First-principles data

r²SCAN ΔSCF on r²SCAN+rVV10 geometries predicts that a surface Mg atom (bonded to 5 O, and to Cl of the adsorbate; 0.1 Å above the adsorbate-free surface's top heavy atom; one of 3 alike) beside intact adsorbed Si2Cl6 on clean MgO(100) surface (coverage 0.71 × 10¹⁴ cm⁻²) (remark: its lab check passed, but had no case like this; its calibration, in a metal, may not carry over; a bond of the surface opens) has a Mg 2p3/2 core-electron binding energy (CEBE) from the adsorbate-free substrate's vacuum level on a scale anchored to one measured line of 53.91 eV.